First-principles data

Task: estimate the EAM (force field) result for Ni3Ag in Pm-3m.
Answer: bulk modulus 122 GPa

Q: What does SevenNet-l3i5 (machine-learned potential) give for SnTa2TiO8 in P2/m (7.5 GPa)?
A: The volume is 11.7 Å³/atom.

Task: estimate the G0W0+BSE result for Li2HfF6 in P-31m (at 6 GPa).
Answer: binding energy of the lowest direct exciton 3.100 eV, energy of the lowest bright exciton 10.00 eV and refractive index at 589 nm with excitons 1.500

Q: What does vdW-DF2 give for CdHg3Te4 in R3m?
A: The volume is 40.7 Å³/atom.

Task: estimate the r²SCAN result for HgPbMg2Te4 in C2/m.
Answer: density 6.907 g/cm³, mean distance to the nearest neighbour 3.022 Å, lattice constant a 14.53 Å, lattice constant b 4.345 Å, lattice constant c 7.473 Å and β of the conventional cell 99.71 °

Task: estimate the GGA-PBEsol result for CoCr2SnO6 in R3 (constrained to the MnCr2SnO6 lattice).
Answer: net moment 0.30 μB/atom

Q: What does optB88-vdW give for W3MoSe6Te2 in Pmm2 (+4.5% [010]/[001] shear strain)?
A: The mean electron mass is 0.62 m_e.

Q: What does r²SCAN give for Ga3PAs2 in I-4m2?
A: The elastic constant C33 is 123.0 GPa, the elastic constant C44 is 64.75 GPa, the Poisson's ratio (Hill average) is 0.224, the Vickers hardness (empirical estimate) is 7.720 GPa, the longitudinal speed of sound in a polycrystal is 5.399 km/s and the transverse speed of sound in a polycrystal is 3.219 km/s.